Relaxed structures from a DFT study of interstitial O near the interface of amorphous Al2O3 on amorphous InGaZn4O7

They can include metastable forms and reference structures, such as a clean host or a free molecule. Learned potentials proposed many of the starting structures, and made any amorphous part.

A periodic cell (Al52Ga11In11O156Zn44, charge -1, net moment 1 μB), relaxed in r2SCAN:
274
Lattice="11 0 0 0 11 0 0 0 25.5228" pbc="T T T"
O 2.173 0.308 0.001
Al 3.607 1.347 0.036
Zn 3.55 4.389 0.022
Zn 0.541 1.321 0.136
O 5.504 3.893 0.173
O 8.533 7.751 0.185
Al 10.676 4.576 0.337
Zn 2.249 6.942 0.352
Zn 10.495 7.896 0.353
Zn 5.079 8.63 0.386
Ga 6.632 0.498 0.513
O 6.966 9.724 0.603
In 7.548 5.819 0.667
O 3.193 8.826 0.781
Zn 8.608 2.311 1.409
O 2.984 5.586 1.44
O 5.999 7.193 1.45
O 3.948 1.868 1.696
O 10.423 1.562 1.802
O 6.867 1.36 2.127
O 7.76 3.987 2.068
O 10.847 4.463 2.132
O 0.868 7.592 2.114
In 7.742 8.453 2.126
In 5.701 3.196 2.267
Zn 4.446 6.508 2.387
Zn 1.346 5.695 2.582
O 8.687 6.605 2.589
Zn 2.358 8.88 2.603
Zn 10.686 10.896 2.738
Ga 3.05 0.952 3.041
O 9.537 9.366 2.962
O 1.66 10.675 3.024
Zn 0.329 2.771 3.156
O 4.86 4.87 3.329
Zn 10.476 7.674 3.53
In 8.955 4.815 3.645
O 3.791 7.91 3.624
O 6.953 9.598 3.657
O 2.157 2.42 3.807
O 4.383 10.986 3.845
Zn 6.297 0.629 3.868
O 5.51 2.516 4.371
Zn 5.286 8.924 4.443
O 1.95 5.448 4.457
Ga 8.644 10.031 4.607
O 10.221 3.367 4.71
In 3.431 3.825 4.676
O 10.28 0.187 4.769
Zn 5.752 5.73 4.835
O 0.924 8.4 4.882
O 9.961 6.306 5.047
Zn 2.597 7.293 5.069
Zn 1.051 10.359 5.057
O 7.575 5.003 5.279
O 7.668 0.446 5.38
O 6.361 7.371 5.562
Zn 4.267 0.471 5.734
In 0.392 4.807 5.776
O 8.925 8.654 5.801
Zn 9.46 1.556 5.945
Ga 8.143 6.863 5.906
O 4.655 4.644 6.098
O 2.397 0.188 6.173
In 6.466 3.216 6.176
O 5.114 9.741 6.199
In 10.756 7.981 6.623
O 1.842 3.533 6.696
O 3.267 7.709 6.826
Zn 6.646 10.813 6.943
O 5.363 1.459 7.024
Zn 1.536 1.602 7.072
O 8.254 2.493 7.141
Zn 5.33 8.15 7.252
O 0.586 6.174 7.414
Zn 2.741 9.556 7.396
O 10.728 1.433 7.653
O 8.752 6.911 7.732
O 0.764 9.416 7.671
Zn 4.713 5.104 7.979
O 6.301 4.054 8.188
Zn 2.353 6.75 8.213
O 5.625 6.756 8.524
O 6.769 9.679 8.496
Zn 4.253 1.173 8.612
Zn 9.797 2.883 8.585
Ga 2.014 3.766 8.572
Zn 7.105 2.388 8.781
Zn 7.344 5.641 8.834
O 3.817 10.274 8.841
Zn 0.078 10.837 8.772
Zn 10.278 5.744 8.94
O 2.552 2.048 8.987
O 3.146 5.093 9.105
In 8.376 8.541 9.148
O 0.415 4.042 9.403
O 8.826 4.493 9.351
O 9.529 10.151 9.769
O 5.777 1.463 9.875
O 2.421 7.639 9.864
O 8.65 2.074 10.098
O 10.446 7.161 10.249
Zn 5.705 10.293 10.16
O 7.564 7.104 10.41
Zn 5.568 7.247 10.394
O 1.161 10.972 10.453
In 2.878 9.561 10.615
Ga 8.601 0.405 10.851
Ga 8.475 3.72 11.128
Ga 1.089 7.257 11.056
In 2.265 1.7 11.209
Zn 3.464 5.203 11.2
O 4.803 8.808 11.196
Ga 5.479 2.557 11.314
O 6.656 3.986 11.322
Zn 0.412 4.425 11.389
O 7.169 10.49 11.434
O 3.834 0.281 11.492
O 3.794 3.292 11.456
Zn 9 6.948 11.726
Zn 10.854 9.983 11.653
O 9.622 4.982 11.892
O 4.969 6.156 11.976
O 1.277 8.807 12.008
O 0.642 2.66 12.089
O 1.706 5.785 12.056
O 9.785 0.412 12.262
O 9.465 8.721 12.595
O 8.396 2.587 12.839
Zn 6.492 5.303 12.808
Zn 4.757 7.885 12.964
O 5.614 1.74 13.11
Zn 7.773 9.692 13.069
Al 4.2 0.544 13.182
Ga 10.155 2.046 13.152
O 2.925 1.655 13.509
O 8.02 6.308 13.565
Zn 4.241 3.243 13.894
Zn 9.744 5.416 13.909
O 3.038 7.591 13.877
Ga 7.116 2.413 14.148
Zn 1.5 2.753 14.138
Al 2.05 6.13 14.113
O 6.328 8.425 14.061
Zn 10.733 8.502 14.07
O 2.705 4.46 14.227
O 4.246 10.11 14.201
O 10.473 3.712 14.276
O 6.243 4.082 14.408
O 0.318 6.645 14.405
O 1.197 9.791 14.533
O 0.073 1.375 14.559
O 7.191 10.718 14.643
Al 2.808 9.095 14.794
Al 7.593 7.453 14.881
Al 5.73 9.823 15.284
Al 0.359 0 15.53
O 9.139 8.056 15.46
O 7.809 1.927 15.798
O 4.188 2.836 15.85
Al 8.146 0.197 16.041
Al 10.688 3.585 16.009
Al 6.189 4.935 16.038
O 9.731 10.453 16.007
Al 3.021 4.25 16.118
O 4.488 5.425 16.111
O 2.029 6.032 16.126
O 1.451 3.214 16.227
O 6.876 6.554 16.176
O 10.184 5.24 16.387
Al 0.326 6.645 16.381
O 3.352 8.799 16.414
O 5.289 0.148 16.571
O 0.625 8.461 16.706
O 6.431 8.954 16.699
Al 9.851 8.861 16.915
O 1.083 0.475 16.977
O 7.601 4.315 16.993
Al 4.753 1.749 17.073
O 9.879 2.753 17.276
Al 3.501 6.239 17.45
Al 1.62 1.978 17.543
Al 7.978 2.624 17.532
Al 8.845 5.584 17.642
Al 2.127 8.783 17.649
O 7.707 0.061 17.772
O 10.023 7.112 17.819
Al 6.39 7.493 17.799
O 3.275 1.543 18.031
O 3.093 4.536 17.959
Al 6.079 10.271 17.989
O 6.085 2.488 18.065
O 4.998 6.532 18.417
O 2.453 7.247 18.489
O 7.624 6.531 18.642
O 9.581 9.499 18.593
O 2.232 10.009 18.876
O 1.074 2.895 18.951
O 8.717 1.935 19.145
Al 10.184 3.051 19.13
O 9.252 4.617 19.145
O 5.909 8.828 19.057
Al 8.963 0.122 19.261
O 5.112 0.18 19.344
Al 3.324 0.327 19.304
Al 10.125 8.012 19.402
Al 2.491 4.096 19.544
Al 5.714 3.067 19.683
O 1.139 5.312 20.011
O 6.428 4.638 20.089
Al 5.209 5.913 20.061
O 0.702 8.315 20.097
O 3.937 3.059 20.162
Al 8.128 5.597 20.19
O 10.667 0.308 20.27
Al 2.044 6.982 20.255
Al 1.075 10.082 20.415
O 9.255 7.014 20.46
O 3.57 5.568 20.601
Al 5.024 8.628 20.569
O 7.771 10.771 20.574
O 2.399 0.396 20.8
Al 6.137 0.323 20.886
O 10.516 3.064 20.969
O 3.298 8.315 20.952
O 5.956 2.059 21.128
O 5.848 7.147 21.177
Al 0.519 4.441 21.401
Al 10.737 1.459 21.673
O 5.288 9.966 21.662
O 9.568 9.219 21.756
Al 4.345 2.591 21.863
O 2.12 3.807 22.012
O 8.33 5.592 22.035
O 1.816 6.634 22.111
Al 9.053 7.456 22.131
Al 8.432 10.476 22.245
O 0.983 10.012 22.359
O 9.237 1.143 22.547
Al 3.262 5.335 22.477
Al 2.343 0.291 22.562
Al 2.944 8.063 22.726
O 3.97 1.123 22.766
O 4.699 4.068 22.824
O 1.069 1.598 22.947
O 6.819 0.335 22.986
O 10.759 4.853 22.964
O 7.616 7.962 23.007
O 4.199 6.827 23.135
Al 5.972 7.22 23.069
Al 8.93 4.641 23.337
O 10.41 7.489 23.333
Al 10.582 9.321 23.342
O 7.541 3.397 23.407
Al 5.063 10.553 23.388
Al 7.888 1.672 23.546
O 3.259 9.834 23.494
Al 0.801 6.363 23.645
Al 1.634 3.264 23.74
Al 6.03 4.226 24.003
O 8.931 9.99 23.979
O 2.275 5.088 24.079
O 5.738 8.865 24.107
O 6.511 5.891 24.224
O 1.934 7.851 24.224
Al 7.678 8.895 24.56
O 3.005 2.729 24.742
Al 2.112 9.559 24.999
O 5.038 0.413 25.088
O 0.382 3.162 25.083
O 9.063 4.749 25.133
O 0.292 9.547 25.08
O 7.985 1.495 25.279
O 0.352 6.14 25.439

A periodic cell (Al52Ga11In11O156Zn44), relaxed in r2SCAN:
274
Lattice="11 0 0 0 11 0 0 0 25.5228" pbc="T T T"
Al 3.607 1.346 0.037
Zn 3.545 4.38 0.044
Zn 0.548 1.334 0.189
O 5.493 3.865 0.17
O 8.557 7.747 0.173
Al 10.667 4.576 0.354
Zn 2.247 6.943 0.354
Zn 5.082 8.624 0.382
Ga 6.639 0.493 0.515
Zn 10.512 7.891 0.458
O 7.006 9.725 0.573
In 7.555 5.816 0.668
O 3.197 8.826 0.784
Zn 8.608 2.302 1.419
O 2.985 5.593 1.441
O 6.003 7.195 1.439
O 3.94 1.859 1.701
O 10.421 1.558 1.825
O 6.867 1.359 2.121
O 7.755 3.983 2.063
O 10.846 4.466 2.145
O 0.864 7.593 2.107
In 7.747 8.452 2.118
In 5.695 3.19 2.271
Zn 4.452 6.513 2.39
Zn 1.35 5.694 2.587
O 8.686 6.597 2.573
Zn 2.364 8.883 2.617
Zn 10.708 10.891 2.766
O 9.545 9.358 2.945
O 1.669 10.669 3.035
Ga 3.052 0.949 3.058
Zn 0.329 2.768 3.17
O 4.857 4.87 3.325
Zn 10.477 7.678 3.544
In 8.941 4.812 3.644
O 3.794 7.91 3.627
O 6.957 9.598 3.641
O 2.156 2.42 3.818
O 4.394 10.983 3.845
Zn 6.301 0.634 3.868
O 5.51 2.522 4.373
Zn 5.291 8.932 4.438
O 1.954 5.457 4.453
Ga 8.649 10.026 4.591
O 10.2 3.358 4.712
In 3.431 3.83 4.678
O 10.289 0.171 4.775
Zn 5.747 5.722 4.832
O 0.919 8.377 4.874
O 9.959 6.298 5.045
Zn 2.603 7.299 5.078
Zn 1.039 10.329 5.123
O 7.573 5.004 5.288
O 7.685 0.453 5.354
O 6.347 7.366 5.551
Zn 4.284 0.458 5.738
In 0.381 4.815 5.753
O 8.919 8.639 5.774
Zn 9.45 1.575 5.917
Ga 8.123 6.867 5.91
O 4.655 4.644 6.107
O 2.415 0.193 6.185
In 6.463 3.22 6.189
O 5.149 9.746 6.2
In 10.738 7.941 6.615
O 1.834 3.567 6.661
O 3.255 7.741 6.836
Zn 6.688 10.809 6.929
O 5.401 1.452 7.016
Zn 1.545 1.633 7.029
O 8.225 2.461 7.161
Zn 5.319 8.145 7.233
O 0.592 6.148 7.436
Zn 2.735 9.583 7.45
O 10.729 1.482 7.604
O 0.732 9.444 7.574
O 8.761 6.918 7.731
Zn 4.715 5.111 7.988
O 6.289 4.041 8.218
Zn 2.355 6.793 8.23
Ga 1.998 3.833 8.518
O 5.621 6.769 8.519
O 6.829 9.694 8.493
Zn 4.276 1.158 8.567
Zn 9.747 2.867 8.566
Zn 0.035 10.856 8.675
Zn 7.059 2.351 8.802
Zn 7.338 5.643 8.837
O 2.603 2.116 8.865
O 3.852 10.286 8.879
Zn 10.287 5.723 8.953
O 3.138 5.127 9.113
In 8.406 8.54 9.17
O 8.831 4.486 9.34
O 0.442 3.995 9.463
O 9.541 10.179 9.798
O 5.731 1.412 9.918
O 2.413 7.71 9.873
O 8.624 2.063 10.119
Zn 5.785 10.276 10.131
O 10.457 7.166 10.234
O 1.189 10.99 10.269
O 7.553 7.099 10.412
Zn 5.547 7.3 10.374
In 2.878 9.618 10.658
In 2.179 1.719 10.945
Ga 8.625 0.427 10.957
Ga 8.448 3.724 11.113
Ga 1.095 7.285 11.054
Zn 3.474 5.15 11.19
O 4.814 8.878 11.215
Ga 5.434 2.523 11.345
O 6.622 3.953 11.319
Zn 0.41 4.432 11.425
O 3.724 3.223 11.482
Zn 10.83 10.008 11.453
O 7.211 10.45 11.47
O 3.559 0.342 11.724
Zn 8.996 6.963 11.725
O 9.608 4.991 11.872
O 4.942 6.172 11.925
O 1.219 8.818 12.05
O 1.719 5.799 12.062
O 0.771 2.666 12.186
O 9.885 0.466 12.315
O 9.43 8.649 12.644
Zn 6.478 5.345 12.754
O 8.445 2.642 12.852
Zn 4.732 7.889 12.947
O 5.65 1.67 13.088
Zn 7.762 9.54 13.082
Ga 10.195 2.096 13.178
Al 4.163 0.56 13.335
O 7.964 6.296 13.629
Zn 0.013 8.57 13.734
O 3.019 7.631 13.846
Zn 9.665 5.45 13.882
Zn 1.67 2.798 14.009
Zn 4.354 3.261 14.002
Al 2.096 6.135 14.021
Ga 7.12 2.424 14.094
O 6.254 8.313 14.131
O 3.179 1.676 14.165
O 2.8 4.482 14.207
O 10.523 3.853 14.28
O 6.215 4.086 14.304
O 0.319 6.686 14.343
O 4.231 10.054 14.279
O 7.189 10.597 14.626
O 0.039 1.581 14.748
O 1.215 9.793 14.712
Al 2.828 9.05 14.88
Al 7.486 7.348 15.003
Al 5.732 9.769 15.272
Al 0.373 0.088 15.576
O 7.758 1.86 15.737
O 8.83 8.11 15.78
Al 10.83 3.28 15.897
Al 8.128 0.156 15.968
Al 5.932 4.72 16.032
O 4.454 5.665 16.037
O 2.101 6.112 16
O 9.758 10.504 15.997
O 4.605 3.197 16.1
Al 3.05 4.394 16.126
O 1.628 3.161 16.187
Al 0.42 6.589 16.17
O 6.924 6.325 16.327
O 9.685 5.82 16.436
O 3.155 8.617 16.529
O 5.314 0.161 16.553
O 6.216 8.867 16.726
O 10.897 4.986 16.795
Al 9.747 8.984 16.933
O 7.329 4.072 16.982
O 0.343 8.179 17.013
O 1.013 0.509 17.074
Al 4.855 1.772 17.106
O 9.8 2.74 17.171
Al 3.496 6.438 17.39
Al 1.702 1.986 17.541
Al 7.949 2.476 17.524
Al 8.276 5.437 17.528
O 7.72 10.997 17.717
Al 1.94 8.712 17.79
O 3.097 4.679 17.923
Al 6.358 7.499 17.87
O 3.337 1.535 17.987
Al 6.051 10.244 17.986
O 6.157 2.292 18.227
O 4.966 6.584 18.467
O 2.399 7.217 18.568
O 7.658 6.617 18.695
O 9.498 9.419 18.654
O 1.089 2.939 18.884
O 2.219 10.035 18.882
Al 10.184 3.104 19.018
O 9.105 4.584 18.989
O 8.784 1.898 19.104
O 5.995 8.841 19.126
Al 8.942 0.131 19.236
Al 3.333 0.336 19.292
O 5.085 0.118 19.351
Al 2.503 4.173 19.484
Al 5.722 3.066 19.732
O 1.132 5.299 20.041
Al 10.001 8.471 20.046
O 3.924 3.085 20.127
O 6.429 4.656 20.065
Al 5.187 5.915 20.089
Al 8.185 5.594 20.16
O 0.726 8.402 20.156
O 10.668 0.248 20.273
Al 2.017 6.968 20.304
Al 1.171 10.137 20.442
O 9.388 6.936 20.468
O 3.556 5.568 20.63
Al 5.031 8.63 20.592
O 7.756 10.801 20.555
O 2.436 0.423 20.821
Al 6.105 0.323 20.878
O 10.51 3.064 20.89
O 3.299 8.324 20.975
O 5.893 2.046 21.169
O 5.837 7.141 21.209
Al 0.546 4.388 21.404
Al 10.717 1.467 21.637
O 9.497 9.157 21.625
O 5.284 9.973 21.682
Al 4.252 2.611 21.863
O 2.152 3.772 22.041
O 8.345 5.535 22.025
O 1.813 6.631 22.131
Al 9.021 7.29 22.18
Al 8.415 10.481 22.218
O 0.945 10.044 22.382
O 9.222 1.139 22.513
Al 3.261 5.329 22.503
Al 2.326 0.317 22.606
Al 2.953 8.059 22.747
O 3.942 1.141 22.806
O 4.691 4.072 22.824
O 1.035 1.62 22.925
O 6.834 0.305 23.003
O 10.764 4.807 22.96
O 7.625 7.915 23.015
Al 5.959 7.205 23.094
O 4.19 6.819 23.169
Al 8.935 4.576 23.346
O 10.419 7.482 23.284
O 7.534 3.371 23.406
Al 10.614 9.292 23.391
Al 5.057 10.551 23.401
O 3.248 9.831 23.499
Al 7.888 1.652 23.552
Al 0.802 6.349 23.658
Al 1.613 3.266 23.764
O 8.966 9.939 23.886
Al 6.019 4.205 24.008
O 2.258 5.088 24.092
O 5.747 8.853 24.103
O 6.514 5.867 24.225
O 1.919 7.855 24.227
Al 7.698 8.881 24.55
O 2.985 2.732 24.763
Al 2.11 9.556 25.016
O 5.039 0.402 25.097
O 0.369 3.158 25.104
O 9.06 4.731 25.13
O 0.286 9.524 25.109
O 8.014 1.466 25.279
O 0.332 6.14 25.436
O 2.163 0.312 25.496

A periodic cell (Al52Ga11In11O156Zn44, charge -2), relaxed in r2SCAN:
274
Lattice="11 0 0 0 11 0 0 0 25.5228" pbc="T T T"
Al 3.6 1.341 0.045
Zn 3.539 4.388 0.025
Zn 0.528 1.307 0.154
O 5.494 3.888 0.18
O 8.525 7.746 0.184
Al 10.664 4.566 0.337
Zn 2.219 6.967 0.397
Zn 10.483 7.893 0.355
Zn 5.07 8.628 0.393
Ga 6.625 0.491 0.519
O 6.955 9.716 0.605
In 7.542 5.809 0.676
O 3.189 8.836 0.791
Zn 8.607 2.285 1.43
O 2.975 5.582 1.437
O 5.992 7.184 1.446
O 3.943 1.851 1.706
O 10.418 1.536 1.815
O 6.865 1.347 2.133
O 7.751 3.966 2.068
O 10.838 4.449 2.131
O 0.876 7.583 2.099
In 7.741 8.444 2.125
In 5.69 3.178 2.276
Zn 4.442 6.495 2.385
Zn 1.338 5.678 2.581
O 8.668 6.584 2.57
Zn 2.355 8.888 2.629
Zn 10.732 10.876 2.785
O 9.54 9.356 2.946
O 1.674 10.667 3.035
Ga 3.051 0.934 3.067
Zn 0.329 2.75 3.152
O 4.845 4.853 3.325
Zn 10.478 7.671 3.523
In 8.948 4.798 3.635
O 3.798 7.902 3.614
O 6.957 9.589 3.652
O 2.155 2.419 3.799
O 4.399 10.972 3.846
Zn 6.305 0.617 3.878
O 5.513 2.504 4.377
O 1.949 5.445 4.444
Zn 5.289 8.912 4.448
Ga 8.647 10.019 4.596
O 10.21 3.341 4.7
In 3.415 3.815 4.693
O 10.284 0.164 4.776
Zn 5.742 5.711 4.824
O 0.909 8.366 4.853
O 9.956 6.274 5.017
Zn 2.591 7.295 5.051
O 7.567 4.983 5.267
Zn 0.993 10.312 5.258
O 7.687 0.44 5.374
O 6.349 7.35 5.546
Zn 4.312 0.458 5.744
In 0.384 4.792 5.751
O 8.92 8.617 5.759
Zn 9.469 1.56 5.934
Ga 8.125 6.841 5.893
O 4.66 4.631 6.095
O 2.452 0.213 6.182
In 6.473 3.203 6.182
O 5.173 9.742 6.197
O 1.87 3.554 6.647
In 10.734 7.938 6.606
O 3.28 7.749 6.785
O 5.418 1.445 7.032
Zn 6.698 10.794 6.963
Zn 1.578 1.622 7.073
O 8.257 2.483 7.15
Zn 5.367 8.162 7.264
O 0.585 6.159 7.386
O 0.712 9.555 7.418
Zn 2.759 9.565 7.444
O 10.749 1.467 7.601
O 8.745 6.881 7.704
Zn 4.717 5.096 7.973
Zn 2.388 6.741 8.14
O 6.295 4.044 8.193
Ga 2.015 3.805 8.529
O 5.6 6.753 8.527
O 6.835 9.619 8.488
Zn 4.287 1.18 8.609
Zn 9.784 2.871 8.576
Zn 0.092 10.864 8.713
Zn 7.106 2.388 8.798
Zn 7.324 5.638 8.85
O 2.596 2.1 8.921
Zn 10.239 5.723 8.899
O 3.888 10.281 8.853
O 3.132 5.142 9.069
In 8.448 8.496 9.21
O 0.387 4.022 9.32
O 8.802 4.478 9.362
O 2.205 7.875 9.622
O 9.555 10.184 9.749
O 5.793 1.442 9.896
O 8.648 2.071 10.12
O 10.327 7.236 10.116
Zn 5.72 10.232 10.126
O 1.206 0.012 10.339
O 7.53 7.07 10.423
Zn 5.554 7.229 10.405
In 2.856 9.602 10.623
Ga 8.582 0.396 10.862
Ga 1.012 7.303 10.884
In 2.25 1.712 11.126
Ga 8.465 3.729 11.147
Zn 3.444 5.187 11.218
O 4.744 8.78 11.192
Ga 5.467 2.548 11.321
O 6.641 3.98 11.334
Zn 0.382 4.404 11.325
O 3.777 3.277 11.391
O 7.182 10.408 11.41
O 3.785 0.299 11.536
Zn 10.832 10.016 11.509
O 1.659 5.789 11.736
Zn 8.953 6.941 11.765
O 9.621 5.011 11.879
O 0.624 2.64 12.041
O 4.948 6.142 11.994
O 1.22 8.757 11.984
O 9.739 0.388 12.295
O 9.444 8.634 12.633
Zn 6.48 5.294 12.823
O 8.409 2.643 12.877
Zn 4.77 7.885 12.973
O 5.625 1.735 13.106
Ga 10.152 2.013 13.136
Zn 7.853 9.682 13.088
Al 4.179 0.587 13.21
O 2.958 1.741 13.574
O 7.996 6.245 13.622
Zn 0.047 8.51 13.738
Zn 9.777 5.445 13.918
Zn 4.249 3.276 13.956
O 3.077 7.613 13.955
Zn 1.476 2.816 14.085
O 6.337 8.426 14.069
Ga 7.11 2.413 14.154
O 10.553 3.741 14.244
O 4.272 10.145 14.22
O 2.7 4.516 14.256
O 6.187 4.065 14.425
Al 2.125 6.196 14.374
O 0.373 6.684 14.411
O 1.28 9.848 14.524
O 0.07 1.397 14.568
O 7.212 10.732 14.635
Al 2.866 9.144 14.841
Al 7.581 7.426 14.909
Al 5.766 9.832 15.269
Al 0.362 0.002 15.519
O 9.078 7.965 15.608
O 7.807 1.935 15.811
O 4.201 2.851 15.908
Al 8.151 0.205 16.044
Al 10.694 3.598 15.988
O 9.727 10.453 15.981
Al 6.14 4.929 16.054
O 4.432 5.426 16.142
Al 3.016 4.218 16.182
O 1.988 6.062 16.221
O 6.763 6.559 16.171
O 1.451 3.222 16.252
O 10.142 5.254 16.327
Al 0.249 6.696 16.384
O 3.353 8.835 16.467
O 5.309 0.164 16.571
O 0.613 8.499 16.71
O 6.406 8.96 16.704
Al 9.843 8.887 16.901
O 1.052 0.476 16.986
O 7.579 4.331 16.989
Al 4.758 1.741 17.107
O 9.879 2.79 17.27
Al 7.981 2.65 17.53
Al 3.482 6.233 17.509
Al 1.602 1.968 17.554
Al 8.852 5.592 17.637
Al 2.105 8.791 17.672
O 7.713 0.038 17.776
Al 6.378 7.485 17.79
O 10.104 7.053 17.872
O 3.263 1.534 18.043
O 3.081 4.531 18.008
Al 6.075 10.26 17.984
O 6.093 2.488 18.089
O 4.994 6.526 18.445
O 2.454 7.266 18.529
O 7.639 6.548 18.621
O 9.588 9.482 18.596
O 2.211 10.012 18.904
O 1.067 2.883 18.973
O 8.729 1.924 19.127
Al 10.181 3.053 19.13
O 9.236 4.61 19.143
O 5.902 8.825 19.064
Al 8.963 0.108 19.256
O 5.104 0.18 19.343
Al 3.312 0.322 19.318
Al 10.142 7.996 19.402
Al 2.481 4.084 19.591
Al 5.718 3.07 19.701
O 1.129 5.313 20.032
O 6.428 4.643 20.1
Al 5.202 5.91 20.083
O 0.698 8.316 20.135
O 3.94 3.047 20.182
Al 8.126 5.614 20.179
O 10.662 0.305 20.282
Al 2.031 6.988 20.279
Al 1.066 10.083 20.434
O 9.252 7.021 20.469
O 3.567 5.556 20.625
Al 5.02 8.624 20.575
O 7.773 10.773 20.579
O 2.398 0.398 20.82
Al 6.135 0.315 20.875
O 10.496 3.065 20.977
O 3.3 8.309 20.976
O 5.962 2.051 21.139
O 5.844 7.146 21.191
Al 0.498 4.441 21.412
Al 10.729 1.459 21.678
O 5.287 9.967 21.663
O 9.563 9.222 21.771
Al 4.353 2.577 21.877
O 2.104 3.803 22.009
O 8.323 5.591 22.033
O 1.814 6.631 22.129
Al 9.052 7.461 22.136
Al 8.428 10.476 22.255
O 0.974 10.02 22.379
Al 3.253 5.325 22.489
Al 2.336 0.289 22.58
O 9.231 1.143 22.556
Al 2.949 8.052 22.746
O 3.969 1.116 22.781
O 4.692 4.056 22.835
O 1.062 1.601 22.949
O 6.816 0.328 23
O 10.746 4.853 22.975
O 7.614 7.958 23.015
Al 5.971 7.212 23.079
O 4.198 6.811 23.152
Al 8.914 4.643 23.339
O 10.409 7.489 23.343
O 7.531 3.392 23.411
Al 10.572 9.322 23.353
Al 5.06 10.548 23.392
O 3.258 9.824 23.501
Al 7.882 1.668 23.556
Al 1.626 3.256 23.746
Al 0.798 6.358 23.66
Al 6.022 4.219 24.014
O 8.924 9.993 23.994
O 2.261 5.072 24.081
O 5.73 8.858 24.11
O 6.513 5.881 24.227
O 1.934 7.842 24.241
Al 7.672 8.893 24.566
O 3 2.724 24.75
Al 2.107 9.555 25.005
O 5.031 0.407 25.095
O 0.373 3.15 25.089
O 9.052 4.742 25.134
O 0.287 9.541 25.088
O 7.976 1.493 25.288
O 0.339 6.13 25.445
O 2.163 0.308 25.505
